Calculated properties

* HfZrO4 [No. 7], (H_{i} + H_{i}) complex, ordered alloy, ground-state structure in each charge state: HSE06 (remark: the pair may not be bound; not checked against measurements) lowest eigenvalue of the elastic dipole tensor in charge state +2, with the Fermi level at the VBM (positive for lattice expansion) -0.4 eV, median eigenvalue of Pij for q = +2 and EF = Ev (positive = lattice expansion) 8.7 eV, largest elastic dipole eigenvalue at charge +2, Fermi energy at the valence-band maximum (positive if the lattice expands) 9.2 eV
* α-quartz SiO2 [P3221], P on Si's site next to a vacancy of O, in its lowest form at each charge: r2SCAN (remark: not checked against measurements) lowest eigenvalue of the elastic dipole tensor in charge state +1, with the Fermi level at the VBM (positive for lattice expansion) -11.6 eV, median eigenvalue of Pij for q = +1 and EF = Ev (positive = lattice expansion) -3.1 eV, largest elastic dipole eigenvalue at charge +1, Fermi energy at the valence-band maximum (positive if the lattice expands) 0.3 eV
* zinc blende InP [No. 216], (O_{P} + P_{In}) complex, global-minimum configuration found for each charge state: r2SCAN lowest eigenvalue of the elastic dipole tensor in charge state +3, with the Fermi level at the VBM (positive for lattice expansion) -0.9 eV, median eigenvalue of Pij for q = +3 and EF = Ev (positive = lattice expansion) -0.9 eV, largest elastic dipole eigenvalue at charge +3, Fermi energy at the valence-band maximum (positive if the lattice expands) 5.7 eV
* wurtzite AlN [No. 186], V_{N}, global-minimum configuration found for each charge state: HSE06 (remark: the spin is unsure; not checked against measurements) lowest eigenvalue of the elastic dipole tensor in charge state -1, with the Fermi level at the VBM (positive for lattice expansion) -4.8 eV, median eigenvalue of Pij for q = -1 and EF = Ev (positive = lattice expansion) -0.6 eV, largest elastic dipole eigenvalue at charge -1, Fermi energy at the valence-band maximum (positive if the lattice expands) 11.6 eV
* α-Al2O3 [R-3c], P on O's site, in its lowest form at each charge: DD-r²SCAN (remark: not checked against measurements) lowest eigenvalue of the elastic dipole tensor in charge state -1, with the Fermi level at the VBM (positive for lattice expansion) 21.3 eV, median eigenvalue of Pij for q = -1 and EF = Ev (positive = lattice expansion) 34.8 eV, largest elastic dipole eigenvalue at charge -1, Fermi energy at the valence-band maximum (positive if the lattice expands) 44.0 eV
* cubic In2O3, Cd_{In}, global-minimum configuration found for each charge state: r2SCAN (remark: the supercell may bias an open shell's anisotropy; not checked against measurements) lowest eigenvalue of the elastic dipole tensor in charge state 0 (positive for lattice expansion) 1.6 eV, intermediate eigenvalue of the elastic dipole tensor in charge state 0 (positive for lattice expansion) 2.9 eV, P1 in the 0 charge state (elastic dipole principal values ordered P1 ≥ P2 ≥ P3, positive for dilatation of the crystal) 3.6 eV
* wurtzite GaN, (V_{Ga} + V_{N}) complex, global-minimum configuration found for each charge state: HSE06 (remark: not checked against measurements) lowest eigenvalue of the elastic dipole tensor in charge state 0 (positive for lattice expansion) 8.0 eV, intermediate eigenvalue of the elastic dipole tensor in charge state 0 (positive for lattice expansion) 10.9 eV, P1 in the 0 charge state (elastic dipole principal values ordered P1 ≥ P2 ≥ P3, positive for dilatation of the crystal) 12.0 eV
* diamond cubic Si, (N_{Si} + O_{i}) complex, global-minimum configuration found for each charge state: HSE06 lowest eigenvalue of the elastic dipole tensor in charge state 0 (positive for lattice expansion) -14.9 eV, intermediate eigenvalue of the elastic dipole tensor in charge state 0 (positive for lattice expansion) -5.2 eV, P1 in the 0 charge state (elastic dipole principal values ordered P1 ≥ P2 ≥ P3, positive for dilatation of the crystal) 7.1 eV
* θ-TaN [No. 187], Hf_{Ta}: RPBE (remark: a doubtful electronic state; not checked against measurements) algebraically smallest eigenvalue of Pij, the elastic dipole tensor (positive if the crystal expands) 4.9 eV, middle principal value of the elastic dipole tensor Pij (positive = expands the crystal) 5.2 eV, maximum eigenvalue of the elastic dipole tensor Pij (positive = expansive) 5.2 eV
* Ni [Fm-3m], Pt on Ni's site next to a vacancy of Ni, in the lowest form on its migration path: PBEsol (remark: a rival form or path lies close; the same calculation in RPBE missed its lab check) algebraically smallest eigenvalue of Pij, the elastic dipole tensor (positive if the crystal expands) 0.6 eV, middle principal value of the elastic dipole tensor Pij (positive = expands the crystal) 2.6 eV, maximum eigenvalue of the elastic dipole tensor Pij (positive = expansive) 3.3 eV
* CuAu-type InGaAs2, (Si_{Ga} + H_{i}) complex, ordered alloy, ground-state structure in each charge state: DD-r²SCAN (remark: not checked against measurements) lowest eigenvalue of the elastic dipole tensor in charge state 0 (positive for lattice expansion) -1.1 eV, intermediate eigenvalue of the elastic dipole tensor in charge state 0 (positive for lattice expansion) -0.2 eV, P1 in the 0 charge state (elastic dipole principal values ordered P1 ≥ P2 ≥ P3, positive for dilatation of the crystal) 0.8 eV
* zinc blende SiGe, Hg_{Si}, ordered alloy, ground-state structure in each charge state: HSE06 (remark: not checked against measurements) lowest eigenvalue of the elastic dipole tensor in charge state -1, with the Fermi level at the VBM (positive for lattice expansion) 0.7 eV, median eigenvalue of Pij for q = -1 and EF = Ev (positive = lattice expansion) 8.5 eV, largest elastic dipole eigenvalue at charge -1, Fermi energy at the valence-band maximum (positive if the lattice expands) 8.5 eV
* InGaZnO4 [No. 10], (Hf_{In} + O_{i}) complex, cation-ordered supercell, global-minimum configuration found per charge state: HSE06 (remark: the supercell may bias an open shell's anisotropy; not checked against measurements) lowest eigenvalue of the elastic dipole tensor in charge state +2, with the Fermi level at the VBM (positive for lattice expansion) 3.7 eV, median eigenvalue of Pij for q = +2 and EF = Ev (positive = lattice expansion) 11.5 eV, largest elastic dipole eigenvalue at charge +2, Fermi energy at the valence-band maximum (positive if the lattice expands) 26.7 eV
* C [No. 227], Co_{i}, in the energetically most favorable arrangement on its migration route: r2SCAN (remark: a rival form or path lies close; this method missed its lab check) lowest eigenvalue of the elastic dipole tensor in charge state 0 (positive for lattice expansion) 21.5 eV, intermediate eigenvalue of the elastic dipole tensor in charge state 0 (positive for lattice expansion) 58.1 eV, P1 in the 0 charge state (elastic dipole principal values ordered P1 ≥ P2 ≥ P3, positive for dilatation of the crystal) 58.1 eV
* wurtzite ZnO [No. 186], N_{i}, global-minimum configuration found for each charge state: DD-r²SCAN (remark: not checked against measurements) lowest eigenvalue of the elastic dipole tensor in charge state +1, with the Fermi level at the VBM (positive for lattice expansion) 12.9 eV, median eigenvalue of Pij for q = +1 and EF = Ev (positive = lattice expansion) 13.7 eV, largest elastic dipole eigenvalue at charge +1, Fermi energy at the valence-band maximum (positive if the lattice expands) 16.6 eV
* beta-Si3N4 [P63/m], interstitial Fe, in the lowest form on its migration path: PBEsol (remark: the supercell may bias an open shell's anisotropy; not checked against measurements) lowest eigenvalue of the elastic dipole tensor in charge state 0 (positive for lattice expansion) -1.8 eV, intermediate eigenvalue of the elastic dipole tensor in charge state 0 (positive for lattice expansion) -1.8 eV, P1 in the 0 charge state (elastic dipole principal values ordered P1 ≥ P2 ≥ P3, positive for dilatation of the crystal) 9.3 eV